Calculated properties

When C$_{2}$H$_{14}$F$_{4}$O$_{5}$SZr [P$\bar{1}$] is calculated with r²SCAN+rVV10, the conduction-band density-of-states effective mass is 14 m_0, the N$_{c}$ at room temperature is 1.4e+21 per cm³, the energy difference between the first and second conduction bands is 0.00 eV, the effective hole mass is 25 m_0, the hole DOS mass m$_{dh}$ is 13 m_0 and the valence band effective density of states N$_{v}$ at room temperature is 1.2e+21 per cm³.

We ran r²SCAN+rVV10 on PbPaUS6 [P-31c] and found that its conduction-band density-of-states effective mass is 22 m_0, its N$_{c}$ at room temperature is 2.7e+21 per cm³, its energy difference from the first conduction band to the next with the same spin is 0.00 eV, its effective hole mass is 0.44 m_0, its hole DOS mass m$_{dh}$ is 0.42 m_0 and its valence band effective density of states N$_{v}$ at room temperature is 6.8e+18 per cm³.

When Y3Ag3SnS8 [R-3m] is calculated with DFT-r2SCAN, the conduction-band density-of-states effective mass is 0.58 m_0, the N$_{c}$ at room temperature is 1.1e+19 per cm³, the energy difference between the first and second conduction bands is 1.79 eV, the effective hole mass is 0.66 m_0, the hole DOS mass m$_{dh}$ is 1.9 m_0 and the valence band effective density of states N$_{v}$ at room temperature is 6.7e+19 per cm³.

We ran r²SCAN+U on CsUO3 [Pm-3m] and found that its conduction-band density-of-states effective mass is 3.8 m_0, its N$_{c}$ at room temperature is 1.9e+20 per cm³, its energy difference from the first conduction band to the next with the same spin is 0.00 eV, its hole DOS mass m$_{dh}$ is 50 m_0, its valence band effective density of states N$_{v}$ at room temperature is 8.9e+21 per cm³ and its separation of the two highest valence bands in the VBM spin channel is 0.57 eV.

We ran DFT-r2SCAN on YScPt2Sb2 [Pm] and found that its conduction-band density-of-states effective mass is 2.5 m_0, its N$_{c}$ at room temperature is 1e+20 per cm³, its energy difference between the first and second conduction bands is 0.00 eV, its effective hole mass is 0.30 m_0, its hole DOS mass m$_{dh}$ is 0.84 m_0 and its valence band effective density of states N$_{v}$ at room temperature is 1.9e+19 per cm³.

When tetragonal YOF is calculated with DFT-r2SCAN, the conduction-band density-of-states effective mass is 0.98 m_0, the N$_{c}$ at room temperature is 2.5e+19 per cm³, the energy difference between the first and second conduction bands is 0.00 eV, the effective hole mass is 1.9 m_0, the hole DOS mass m$_{dh}$ is 8.9 m_0 and the valence band effective density of states N$_{v}$ at room temperature is 6.6e+20 per cm³.

When Na$_{2}$TlMnF$_{8}$ [C2/m] is calculated with r²SCAN+U, the conduction-band density-of-states effective mass is 2.5 m_0, the N$_{c}$ at room temperature is 9.7e+19 per cm³, the energy difference from the first conduction band to the next with the same spin is 0.57 eV, the energy separation to the opposite-spin conduction band minimum is 0.28 eV, the effective hole mass is 8.0 m_0 and the hole DOS mass m$_{dh}$ is 13 m_0.

We ran r²SCAN+U+rVV10 on rhombohedral CrCl$_{3}$ and found that its conduction-band density-of-states effective mass is 9.8 m_0, its N$_{c}$ at room temperature is 7.7e+20 per cm³, its energy difference from the first conduction band to the next with the same spin is 0.00 eV, its energy separation to the opposite-spin conduction band minimum is 0.93 eV, its effective hole mass is 3.4 m_0 and its hole DOS mass m$_{dh}$ is 5.2 m_0.

When Sr3LaTa3O12 [R3m] is calculated with DFT-r2SCAN, the conduction-band density-of-states effective mass is 3.4 m_0, the N$_{c}$ at room temperature is 1.6e+20 per cm³, the energy difference between the first and second conduction bands is 0.00 eV, the effective hole mass is 3.5 m_0, the hole DOS mass m$_{dh}$ is 4.1 m_0 and the valence band effective density of states N$_{v}$ at room temperature is 2.1e+20 per cm³.

When RbSmGeSe$_{4}$ [P2$_{1}$2$_{1}$2$_{1}$] is calculated with r²SCAN+rVV10, the conduction-band density-of-states effective mass is 2.9 m_0, the N$_{c}$ at room temperature is 1.3e+20 per cm³, the energy difference between the first and second conduction bands is 0.00 eV, the effective hole mass is 0.70 m_0, the hole DOS mass m$_{dh}$ is 1.5 m_0 and the valence band effective density of states N$_{v}$ at room temperature is 4.8e+19 per cm³.

When NASICON-type AgSn$_{2}$(PO$_{4}$)$_{3}$ is calculated with DFT-r2SCAN, the conduction-band density-of-states effective mass is 0.42 m_0, the N$_{c}$ at room temperature is 6.8e+18 per cm³, the energy difference between the first and second conduction bands is 0.95 eV, the effective hole mass is 5.9 m_0, the hole DOS mass m$_{dh}$ is 10 m_0 and the valence band effective density of states N$_{v}$ at room temperature is 8.4e+20 per cm³.

When C2H6NO4RbS2 [P21/c] is calculated with r²SCAN+rVV10, the conduction-band density-of-states effective mass is 0.60 m_0, the N$_{c}$ at room temperature is 1.2e+19 per cm³, the energy difference between the first and second conduction bands is 0.53 eV, the effective hole mass is 25 m_0, the hole DOS mass m$_{dh}$ is 18 m_0 and the valence band effective density of states N$_{v}$ at room temperature is 1.9e+21 per cm³.

We ran DFT-r2SCAN on AcMgReO6 [P312] and found that its conduction-band density-of-states effective mass is 1.3 m_0, its N$_{c}$ at room temperature is 3.5e+19 per cm³, its energy difference between the first and second conduction bands is 0.40 eV, its effective hole mass is 3.1 m_0, its hole DOS mass m$_{dh}$ is 8.4 m_0 and its valence band effective density of states N$_{v}$ at room temperature is 6.1e+20 per cm³.

We ran DFT-r2SCAN on AmP$_{3}$O$_{9}$ [C222$_{1}$] and found that its conduction-band density-of-states effective mass is 18 m_0, its N$_{c}$ at room temperature is 1.9e+21 per cm³, its energy difference from the first conduction band to the next with the same spin is 2.51 eV, its effective hole mass is 49 m_0, its hole DOS mass m$_{dh}$ is 15 m_0 and its valence band effective density of states N$_{v}$ at room temperature is 1.5e+21 per cm³.

We ran r²SCAN+rVV10 on Y$_{2}$TiTe$_{4}$ [C2/m] and found that its conduction-band density-of-states effective mass is 1.7 m_0, its N$_{c}$ at room temperature is 5.4e+19 per cm³, its energy difference from the first conduction band to the next with the same spin is 0.13 eV, its effective hole mass is 1.0 m_0, its hole DOS mass m$_{dh}$ is 1.1 m_0 and its valence band effective density of states N$_{v}$ at room temperature is 2.7e+19 per cm³.

When ordered CdTe$_{0.25}$S$_{0.75}$ [R3m] is calculated with r²SCAN+rVV10, the conduction-band density-of-states effective mass is 0.12 m_0, the N$_{c}$ at room temperature is 9.9e+17 per cm³, the energy difference between the first and second conduction bands is 1.24 eV, the effective hole mass is 0.73 m_0, the hole DOS mass m$_{dh}$ is 2.0 m_0 and the valence band effective density of states N$_{v}$ at room temperature is 7e+19 per cm³.

When K$_{3}$Sr$_{2}$PtO$_{6}$ [C2/m] is calculated with DFT-r2SCAN, the conduction-band density-of-states effective mass is 15 m_0, the N$_{c}$ at room temperature is 1.5e+21 per cm³, the energy difference from the first conduction band to the next with the same spin is 2.34 eV, the effective hole mass is 5.6 m_0, the hole DOS mass m$_{dh}$ is 12 m_0 and the valence band effective density of states N$_{v}$ at room temperature is 1.1e+21 per cm³.

We ran r²SCAN+U on Mg2MnO4 [Cmmm] and found that its conduction-band density-of-states effective mass is 3.5 m_0, its N$_{c}$ at room temperature is 1.7e+20 per cm³, its energy difference from the first conduction band to the next with the same spin is 0.53 eV, its effective hole mass is 4.8 m_0, its hole DOS mass m$_{dh}$ is 10 m_0 and its valence band effective density of states N$_{v}$ at room temperature is 8e+20 per cm³.

When Ag$_{2}$TiGeO$_{5}$ [Cmc2$_{1}$] is calculated with DFT-r2SCAN, the conduction-band density-of-states effective mass is 0.45 m_0, the N$_{c}$ at room temperature is 7.6e+18 per cm³, the energy difference between the first and second conduction bands is 0.98 eV, the effective hole mass is 2.6 m_0, the hole DOS mass m$_{dh}$ is 5.0 m_0 and the valence band effective density of states N$_{v}$ at room temperature is 2.8e+20 per cm³.

When Al$_{3}$BN$_{4}$ [Cm] is calculated with DFT-r2SCAN, the conduction-band density-of-states effective mass is 0.52 m_0, the N$_{c}$ at room temperature is 9.3e+18 per cm³, the energy difference between the first and second conduction bands is 1.03 eV, the effective hole mass is 1.7 m_0, the hole DOS mass m$_{dh}$ is 2.5 m_0 and the valence band effective density of states N$_{v}$ at room temperature is 9.7e+19 per cm³.

When BaSrMnS$_{3}$ [Pnma] is calculated with r²SCAN+rVV10, the conduction-band density-of-states effective mass is 0.64 m_0, the N$_{c}$ at room temperature is 1.3e+19 per cm³, the energy difference from the first conduction band to the next with the same spin is 0.14 eV, the effective hole mass is 9.8 m_0, the hole DOS mass m$_{dh}$ is 7.0 m_0 and the valence band effective density of states N$_{v}$ at room temperature is 4.7e+20 per cm³.

We ran r²SCAN+rVV10 on C4H10N2O10Zn [C2/c] and found that its conduction-band density-of-states effective mass is 14 m_0, its N$_{c}$ at room temperature is 1.3e+21 per cm³, its energy difference between the first and second conduction bands is 0.00 eV, its effective hole mass is 9.0 m_0, its hole DOS mass m$_{dh}$ is 6.1 m_0 and its valence band effective density of states N$_{v}$ at room temperature is 3.7e+20 per cm³.

We ran r²SCAN+rVV10 on C16H19NO2 [P21] and found that its conduction-band density-of-states effective mass is 4.7 m_0, its N$_{c}$ at room temperature is 2.5e+20 per cm³, its energy difference between the first and second conduction bands is 0.05 eV, its hole DOS mass m$_{dh}$ is 16 m_0, its valence band effective density of states N$_{v}$ at room temperature is 1.7e+21 per cm³ and its energy offset between the first and second valence bands is 0.00 eV.

We ran r²SCAN+rVV10 on Cs$_{2}$RbBiCl$_{6}$ [P2$_{1}$/c] and found that its conduction-band density-of-states effective mass is 1.5 m_0, its N$_{c}$ at room temperature is 4.5e+19 per cm³, its energy difference between the first and second conduction bands is 0.01 eV, its effective hole mass is 3.8 m_0, its hole DOS mass m$_{dh}$ is 4.9 m_0 and its valence band effective density of states N$_{v}$ at room temperature is 2.7e+20 per cm³.

We ran DFT-r2SCAN on LiMoS2 [P-1] and found that its conduction-band density-of-states effective mass is 3.0 m_0, its N$_{c}$ at room temperature is 1.3e+20 per cm³, its energy difference between the first and second conduction bands is 0.12 eV, its effective hole mass is 5.0 m_0, its hole DOS mass m$_{dh}$ is 9.4 m_0 and its valence band effective density of states N$_{v}$ at room temperature is 7.2e+20 per cm³.

When CsNpTe$_{2}$ [R$\bar{3}$m] is calculated with r²SCAN+rVV10, the conduction-band density-of-states effective mass is 0.76 m_0, the N$_{c}$ at room temperature is 1.6e+19 per cm³, the energy difference from the first conduction band to the next with the same spin is 0.44 eV, the energy separation to the opposite-spin conduction band minimum is 0.41 eV, the effective hole mass is 0.70 m_0 and the hole DOS mass m$_{dh}$ is 0.44 m_0.

We ran DFT-r2SCAN on SrZnPF [P4/nmm] and found that its conduction-band density-of-states effective mass is 0.40 m_0, its N$_{c}$ at room temperature is 6.5e+18 per cm³, its energy difference between the first and second conduction bands is 0.77 eV, its effective hole mass is 0.56 m_0, its hole DOS mass m$_{dh}$ is 3.4 m_0 and its valence band effective density of states N$_{v}$ at room temperature is 1.6e+20 per cm³.

When Na2Li2PaS4 [C2/m] is calculated with DFT-r2SCAN, the conduction-band density-of-states effective mass is 9.0 m_0, the N$_{c}$ at room temperature is 6.7e+20 per cm³, the energy difference from the first conduction band to the next with the same spin is 0.18 eV, the hole DOS mass m$_{dh}$ is 25 m_0, the valence band effective density of states N$_{v}$ at room temperature is 3.1e+21 per cm³ and the separation of the two highest valence bands in the VBM spin channel is 2.23 eV.

We ran r²SCAN+U on Y$_{2}$MgVO$_{6}$ [C2/m] and found that its conduction-band density-of-states effective mass is 6.0 m_0, its N$_{c}$ at room temperature is 3.7e+20 per cm³, its energy difference from the first conduction band to the next with the same spin is 0.07 eV, its effective hole mass is 18 m_0, its hole DOS mass m$_{dh}$ is 18 m_0 and its valence band effective density of states N$_{v}$ at room temperature is 1.9e+21 per cm³.

We ran r²SCAN+rVV10 on C$_{12}$H$_{36}$Cl$_{2}$P$_{4}$W [I$\bar{4}$2m] and found that its conduction-band density-of-states effective mass is 3.7 m_0, its N$_{c}$ at room temperature is 1.8e+20 per cm³, its energy difference from the first conduction band to the next with the same spin is 0.00 eV, its energy separation to the opposite-spin conduction band minimum is 1.32 eV, its effective hole mass is 21 m_0 and its hole DOS mass m$_{dh}$ is 12 m_0.

When GaOF [Fddd] is calculated with DFT-r2SCAN, the conduction-band density-of-states effective mass is 0.30 m_0, the N$_{c}$ at room temperature is 4.1e+18 per cm³, the energy difference between the first and second conduction bands is 3.75 eV, the effective hole mass is 1.1 m_0, the hole DOS mass m$_{dh}$ is 1.4 m_0 and the valence band effective density of states N$_{v}$ at room temperature is 4.1e+19 per cm³.

We ran r²SCAN+rVV10 on Rb$_{2}$PuSe$_{3}$ [C2/m] and found that its conduction-band density-of-states effective mass is 6.8 m_0, its N$_{c}$ at room temperature is 4.5e+20 per cm³, its energy difference from the first conduction band to the next with the same spin is 0.03 eV, its energy separation to the opposite-spin conduction band minimum is 1.49 eV, its effective hole mass is 5.5 m_0 and its hole DOS mass m$_{dh}$ is 5.6 m_0.